[r2SCAN+D3(BJ)] Mo₃HfS₈ (P-6m2): density of states within about 0.4 eV of the Fermi energy = 0.103 states/eV per atom
[SevenNet-0 (machine-learned potential)] cerium monoxide (CeO) (Fm-3m), -1% (111) biaxial strain (remark: without LO-TO splitting): maximum zone-center phonon frequency (no LO-TO splitting) = 262 cm^-1